Simulation summary

Calculations on the reaction HfCp(NMe2)3 → Hf(C5H5)(NMe2)2* + NMe2* (HfCp(NMe2)3 = (cyclopentadienyl)tris(dimethylamido)hafnium) at a full inhibitor layer of butanoic acid (bound by nPrCOOH → C4H7O2* + ½ H2; 6.1 per nm²), less one molecule per cell, on Cu(111) (clean surface) (1.48 nm² supercell) with rev-vdW-DF2//r²SCAN+rVV10 (remark: not checked against measurements; a higher saddle may lie on the way; a surface atom is drawn up, over an unknown barrier; an unconfirmed saddle) yield a transition-state level, with the zero of energy at the separated reactants of 2.64 eV, an activation barrier from the adsorbed state of 3.16 eV and a shift of the transition-state energy by the inhibitor, inhibited less uninhibited surface, each at its best site of 2.83 eV.

Calculations on the reaction [C6H6O3P]* + Ru(tmm)(CO)3 → [C6H6O3P]Ru(tmm)(CO)2* + CO (Ru(tmm)(CO)3 = tricarbonyl(trimethylenemethane)ruthenium) at a full inhibitor layer of phenylphosphonic acid (bound by PhPO3H2 + OH* → PC6H6O3* + H2O; 3.4 per nm²), less one molecule per cell, on amorphous SiO2 with 4.1 OH per nm² (1.45 nm² cell) with r²SCAN+rVV10 (remark: not checked against measurements; an unconfirmed saddle; one patch of a glass that a learned potential made; the slab has a lower form) yield a transition-state level, with the zero of energy at the separated reactants of 0.91 eV and an activation barrier from the adsorbed state of 1.72 eV.

With optB88-vdW//r²SCAN+rVV10, we obtain for the reaction [C4H9S]* + Y(MeCp)3 → MeCp* + [C4H9S]Y(MeCp)2 (Y(MeCp)3 = tris(methylcyclopentadienyl)yttrium) at a full inhibitor layer of butanethiol (bound by BuSH + OH* → C4H9S* + H2O; 3.3 per nm²) on a-HfO2 slab with 6.7 surface OH per nm² (1.19 nm² supercell) (remark: not checked against measurements; from a constrained structure, not a true saddle; one patch of a glass that a learned potential made) a transition-state level, with the zero of energy at the separated reactants of 0.16 eV.

Calculations on the reaction HfCp(NMe2)3 → Hf(C5H5)(NMe2)2* + NMe2* (HfCp(NMe2)3 = (cyclopentadienyl)tris(dimethylamido)hafnium) at a full inhibitor layer of (dimethylamino)dimethyl(octyl)silane (bound by SiMe2(nOct)(NMe2) → SiC11H26N* + CH3*; 1.3 per nm²) on bare W(110) (1.48 nm² cell) with rev-vdW-DF2//r²SCAN+rVV10 (remark: not checked against measurements; an unconfirmed saddle; the inhibitors move aside, over an unknown barrier) yield a transition-state level, with the zero of energy at the separated reactants of 1.09 eV, an activation barrier from the adsorbed state of 1.92 eV and a shift of the transition-state energy by the inhibitor, inhibited less uninhibited surface, each at its best site of 3.47 eV.